Simulation summary

Crystal, Space group, System, Method, Remark, Result
cubic ordered In0.25Al0.75As, P-43m, "zirconium replacing indium, alloy with ordered site occupancies", DD-RSH-CAM, less sure for a partly filled d or f shell; a lower state may be missing; this method missed its lab check, donor level (0/+1) above Ev 1.45 eV; donor level (0/+1) below Ec 0.80 eV
wurtzite aluminum nitride, P6_3mc, "carbon replacing nitrogen adjacent to a nitrogen vacancy, charge +3, Cs symmetry, atom: the defect's C, with 4 Al as neighbours", PBEsol at r2SCAN's lattice, -, highest local vibrational mode (LVM) frequency with only this atom allowed to move 769 1/cm
H3PO4-mediated Ge–Si bond hydrolysis in Ge(SiH3)3–SiH3 (SiGe cluster model) in water, -, "adduct-free direct pathway, 1 M etchant, 3 added explicit waters", PBE0-D3(BJ)/SMD//B3LYP-D4, this method missed its lab check; the change with temperature is unreliable; ωB97M-V's barriers for Ge and SiGe are far above those from measured etch rates, "log₁₀(k_TST/s⁻¹) per bond (80 °C, [etchant] = 1 M) -18.1; log₁₀(k_TST/s⁻¹) per bond (160 °C, [etchant] = 1 M) -13.9"
amorphous InGaZnO4, -, "O atom (bonded to 2 In, 1 Ga and 1 Zn; 3.24 Å from the defect) at an O vacancy holding one H (charge -1; as H on metal; the missing O was bonded to 2 Ga and 1 Zn; nearest metals Ga at 1.4 Å, Zn at 1.9 Å, Ga at 2.3 Å, Ga at 3.0 Å and Zn at 3.4 Å)", r²SCAN, "such values missed their lab check; a learned potential made the glass; it may ionize in a larger cell; metals trap two of the electrons, and in HSE06 such forms are almost never as stable as charge +1", oxygen-17 quadrupolar coupling C_Q 1.96 MHz; asymmetry parameter η of the electric field gradient tensor 0.47
Mo(CO)6* → Mo(CO)5* + CO* on tetragonal MoSi2(112) (Si-terminated) with 6.1 Cl/nm² preadsorbed, -, simulation cell of 1.65 nm² in the surface plane, RPBE//rev-vdW-DF2, "the surface itself rearranges; the search may have missed a lower arrangement of the layer; may include a further rebuilding of the surface; the reactant is unbound in this method, so this means little", barrier height from the adsorbed reactant to the transition state 1.68 eV
tetragonal barium titanate, -, "beryllium replacing titanium, μi = μi(pure element) for every species", HSE06, the perfect host is probably unstable at 0 K; a hybrid suits this metal reservoir poorly; not checked against measurements, "defect formation energy with EF halfway between the VBM and CBM 5.18 eV; thermodynamically stable charge state at EF = E_VBM + Eg/2 -2 e; E_f(q = -2, EF = E_VBM) 8.52 eV"
sapphire (alumina), -, "platinum replacing aluminum, spin-polarized, total moment 1 μB at charge state 0 and 2 μB at charge state -1", DD-r2SCAN, such values missed their lab check, "ΔE_rel at q = 0, initial geometry q = -1 1.74 eV; Huang–Rhys factor S for relaxation in charge state 0 from the geometry of charge state -1 30; effective phonon frequency ħΩ for charge state 0 in the 0/-1 configuration coordinate diagram 50 meV; ΔE_rel at q = -1, initial geometry q = 0 1.85 eV; Huang–Rhys factor S for relaxation in charge state -1 from the geometry of charge state 0 35; effective phonon frequency ħΩ for charge state -1 in the 0/-1 configuration coordinate diagram 46 meV"
ordered Hf0.5Zr0.5O2, Pc, "aluminum replacing zirconium adjacent to tantalum replacing hafnium, polar orthorhombic phase, Hf and Zr in alternate (001) planes, charge -1, spin 1/2, about C1 symmetry, nucleus: Al with 5 O at 1.82 to 2.06 Å, part of the defect, 3.86 Å from the atom with the most spin", HSE06, the isotropic part lacks core polarization, principal ²⁷Al hyperfine coupling of smallest magnitude -0.26 MHz; intermediate-magnitude principal value of the ²⁷Al hyperfine tensor -0.30 MHz; largest-magnitude principal value of the ²⁷Al hyperfine tensor 0.68 MHz
monoclinic ZrO2, P21/c, "N on O's site next to Nb on Zr's site, charge 0, on the O site with 4 Zr at 2.15 to 2.27 Å", r²SCAN, such values missed their lab check, O 1s EB(defective) − EB(pristine) in the initial-state picture for an atom 3.2 Å from the defect centre -0.01 eV; O 1s binding-energy shift from the defect-free crystal in the initial-state approximation (average of 3 atoms 3.4 Å from the defect center) -0.01 eV; O 1s EB(defective) − EB(pristine) in the initial-state picture for an atom 3.7 Å from the defect centre 0.00 eV; O 1s EB(defective) − EB(pristine) in the initial-state picture for an atom 4.7 Å from the defect centre -0.09 eV
amorphous ternary oxide containing gallium and zinc in a mole ratio of 1 to 2, -, "Zn atom (with a share of the trapped electrons; neighbours O at 2.02, 2.07 and 2.17 Å; nearest metal Zn at 2.40 Å; 3.74 Å from the defect) at interstitial H (charge -1; as a hydroxyl; nearest metals Ga at 2.4 Å, Ga at 2.5 Å, Zn at 2.8 Å, Ga at 2.8 Å and Zn at 3.3 Å)", r²SCAN, "a learned potential made the glass; it may ionize in a larger cell; metals trap two of the electrons, and in HSE06 such forms are almost never as stable as charge +1; includes a lasting rearrangement of the glass", increase in s-electron count within the atomic sphere relative to the same atom without the defect 0.08
"amorphous SiO2 of ordinary density, built by bond switching", -, "reaction Si-O + HCl → Si-Cl + H-O of one molecule with one Si-O bond, at one 1.62 Å bond picked as typical, with the attacked Si bonded to 4 O, and the leaving O to 2 Si at an angle of 127° to the bond", PBE0-D3(BJ) on r2SCAN+rVV10 geometries, the glass is a bond-switching model; the highest of 2 saddles, calculated Γ-point band gap of the cell at the transition state 7.31 eV
"HfO2 (amorphous, 6.7 surface F per nm²)", -, "surface Hf atom (bonded to 5 O and F, and to F of the adsorbate; 3.2 Å below the adsorbate-free surface's top heavy atom) beside reacted F2 (split into 2 × F (on Hf)), coverage 0.84 × 10¹⁴ cm⁻²", PBEsol ΔSCF on r2SCAN+rVV10 geometries, "its lab check passed, but had no case like this; one small patch, and a learned potential made the glass; the surface is metastable, as it has a lower form; other products may be lower; less sure for a transition metal in a compound", Hf 4f7/2 core-level shift with respect to the substrate line 0.32 eV
amorphous ternary oxide containing indium and zinc in a mole ratio of 2 to 1, -, "O atom (bonded to 2 In and 2 Zn; 3.91 Å from the defect) at an O vacancy holding two H (charge +2; as one H on metal and a hydroxyl; the missing O was bonded to 4 In; nearest metals In at 2.1 Å, In at 2.3 Å, In at 2.3 Å, In at 2.7 Å and Zn at 3.7 Å)", r²SCAN, "not checked against measurements; a learned potential made the glass; without the cell's charged background, about 0.2 eV higher per unit of positive charge; with the core hole its sign may differ", "O 1s XPS binding energy shift (initial-state approximation) referenced to the mean of all O sites in the defect-free film 0.52 eV; O 1s binding energy shift without final-state effects, relative to the same atom in the absence of the defect -0.04 eV"
an extra C atom in amorphous Ta36Si14N50, -, "in one cell, at the highest saddle of the easiest endless path, with nearby atoms N 1.37, Ta 2.05, Ta 2.15, Ta 2.43 Å away, without zero-point energy", RPBE on rescaled r2SCAN geometries, "not checked against measurements; a most stable site has a host atom moved to another place, and a lower one may have been missed; for H in metallic glasses such barriers are mostly above the measured ones; a learned potential made the glass", energy barrier to diffusion E_diff 3.30 eV
hexagonal WC (tungsten carbide), P-6m2, "freestanding (0001) thin film (t = 0.71 nm), 5 atomic layers thick, W-terminated top and bottom, top side covered with 6.8 ordered O adatoms per nm², current in the [11-20] direction at 300 K", RPBE on rescaled r2SCAN geometries, not checked against measurements, width-normalized ballistic conductance at ΔEF = -0.2 eV 5.24 G₀/nm; width-normalized ballistic conductance at ΔEF = -0.1 eV 4.60 G₀/nm; width-normalized ballistic conductance at ΔEF = +0.1 eV 4.25 G₀/nm; width-normalized ballistic conductance at ΔEF = +0.2 eV 3.96 G₀/nm
*CH3N(CH3)CH2C(CH3)O → *CH3CCH2N(CH3)CH3 + *O on Ni2Al3(10-11) (Al-terminated), -, -, RPBE//rev-vdW-DF2, not checked against measurements, ΔE_rxn (species adsorbed separately) -1.37 eV